DFT results

TiWRu2Si4 (space group No. 10)
functional: PET-OMat-S (machine-learned potential)
bulk modulus B0: 184 GPa

FeGa2Al6 (space group No. 189)
functional: DFT (PBEsol)
cell volume per atom: 15.4 Å³ per atom